Calculated properties

Task: estimate the PBE+U result for Mg3Mn9O16 (C2).
Answer: V/N 11.4 A^3/atom

Q: What does PBE+D3(BJ) give for wurtzite AlSb (remark: doubtful)?
A: The static ε_r is 12.7.
In the lab, AlSb (zincblende, F-43m) shows a static permittivity of 11.

Q: What does GGA-PBE give for ordered W0.5Mo0.5N (Pmm2) (-2% biaxial strain in the (010) plane)?
A: The d_max from Mo to its first coordination shell is 2.218 angstrom and the ε_⊥ (normal to the (010) plane) is 1.329 %.

Task: estimate the GGA-PBEsol result for Mn2As (P4/nmm) (+1.2% uniaxial strain along [110]).
Answer: cell parameter a 3.566 angstrom, lattice constant c 6.221 angstrom, density 7.758 g/cm3, mean nearest-neighbour distance 2.406 angstrom, minimum first-shell coordination distance d_min of Mn 2.400 angstrom and d_max from Mn to its first coordination shell 3.138 angstrom
In experiments on unstrained Mn2As (C38, P4/nmm), a = 3.785, c = 6.265 Å.

Q: What does r²SCAN give for LaTaSe4 (Cmc21) (at 0.5 GPa)?
A: The V/N is 26.4 A^3/atom.

Q: What does r²SCAN give for ordered Ta0.4Nb0.6N (C2/m) (at 8 GPa)?
A: The V/N is 10.5 A^3/atom.

Q: What does rVV10 give for ordered W0.25Mo0.75Te2 (Imm2) (-2.4% biaxial strain in the (010) plane) (remark: doubtful)?
A: The strain energy per atom is 13.76 meV per atom.

Q: What does SevenNet-l3i5 (machine-learned potential) give for ZnSc2PbO6 (P-6m2)?
A: The arithmetic mean of the Voigt and Reuss shear moduli is 23.38 GPa, the aggregate Young's modulus Y (VRH) is 66.54 GPa, the single-crystal elastic constant C11 is 177.1 GPa, the single-crystal elastic constant C12 is 167.1 GPa, the single-crystal elastic constant C13 is 101.2 GPa and the single-crystal elastic constant C33 is 205.0 GPa.